CoFeHfSi (space group P4222)
functional: GGA-PBEsol
formation energy: -0.47 eV atom⁻¹

PtFe15 (space group Pm-3m)
functional: r²SCAN
average DOS within approximately ±0.4 eV of the Fermi level: 0.608 states/eV per atom
spin polarization near E_F: -42.90 %
maximum local spin moment: 2.701 Bohr magnetons

CdPt2Sc (space group P4/mmm), at 5 GPa
functional: r²SCAN
mean atomic volume: 16.9 A^3/atom

In3AsSb2 (space group P-3m1), 17% unlike-species pairs, P3m1 ordering
functional: MS-PBEl
remark: doubtful: it includes the strain energy of another functional's geometry
total energy minus that of the P-3m1 configuration in which 33% of pairs are unlike: 0.174 meV per atom